Tl2Pb2BeO4 [C2] by r²SCAN => heat of formation -1.3 eV/atom
AcAlCaO4 [#107] by HSE06 => computed direct gap E_g^dir 4.98 eV
YbB2C2 [#127] by r²SCAN => average volume per atom 10 Å³/atom
Rh6MgCa4Sb6 [#229] by a learned potential, quasi-harmonic to first order, on a structure that the potential relaxed and DFT didn't => MLIP-predicted CLTE at T = 300 K, averaged over the three axes 11.3 ppm/K, linear thermal expansivity α averaged over 300–1000 K with a machine-learned force field 11.7 ppm/K, Grüneisen parameter γ at 300 K (MLIP) 1.61, (∂P/∂T)_V at 300 K from a machine-learned interatomic potential 3.09 MPa/K, α_a(300 K) from a machine-learned interatomic potential 11.3 ppm/K, α_b (300 K, MLIP) 11.3 ppm/K
Ba3SiO [Pnma] by r²SCAN+rVV10 => calculated density 4.99 g cm⁻³, E_compound − E_competing phases -32 meV/atom, atomization energy per atom 4.32 eV/atom
Li6V9O24P4 [#164] by r²SCAN+U (remark: the magnetic order is undecided) => magnetization M 0.2 μ_B/atom
SnLi2Cs3As3 [#189] by r²SCAN+rVV10 => heat of formation -0.6 eV/atom
GaBiO3 [#7] by r²SCAN => calculated density 8.32 g cm⁻³, E_compound − E_competing phases 28 meV/atom, atomization energy per atom 4.40 eV/atom
LiKO [#64] by r²SCAN => computed direct gap E_g^dir 3.25 eV
AgP8I [#7] by r²SCAN => average volume per atom 27 Å³/atom
InLiI [#2] by r²SCAN+rVV10 => heat of formation -0.8 eV/atom
NbZrO2Cl4 [#2] by r²SCAN+D4 => magnetization M 0.0 μ_B/atom
WV2LiO6 [#146] by r²SCAN => average volume per atom 10 Å³/atom
Pb2Tl2Ge2O7 [#164] by r²SCAN => highest hole effective mass in any crystal direction 3.40 mₑ, vertical energy spacing from the valence band edge to the next band below 0.33 eV, closest approach in energy of the next band to the lowest conduction band in the vicinity of the CBM 1.35 eV, smallest energy separation to the next band among states near the valence band maximum 0.00 eV, energy separation between the CBM and the opposite-spin conduction band edge 0.00 eV, splitting between the spin-up and spin-down valence band maxima 0.00 eV
Ti3O5 [Immm] by r²SCAN+rVV10 => calculated density 4.37 g cm⁻³, atomization energy per atom 6.83 eV/atom, total density of states (TDOS) at E_F 0.165 per eV per atom; vs measured: Ti3O5 (monoclinic, C2/m): density 4.24 g/cm³ (X-ray density), cohesive energy 6.5978 eV per atom (0 K)
SrGa4O7 [C2/c] by r²SCAN => m*_DOS,e 0.37 mₑ, electron effective mass in the lightest direction 0.36 mₑ, maximum directional electron effective mass 0.39 mₑ, CB to CB+1 separation ΔE at the CBM k-point 2.86 eV, m*_DOS,h 6.86 mₑ, hole effective mass in the lightest direction 0.97 mₑ